| crystal | case | theory | remark | m*_opt (electrons) [m0] | unscreened plasma frequency [eV] |
|---|---|---|---|---|---|
| Zn2SnO4 (P4122), with 6.25% of Zn replaced by Sb (1.5 × 10^21 cm^-3) | neutral dopant in a periodic supercell, site coordinated by 4 O, undoped r2SCAN lattice parameters, site symmetry 2, without SOC | HSE06 on r2SCAN geometries | this method missed its lab check | 0.505 | 2.05 |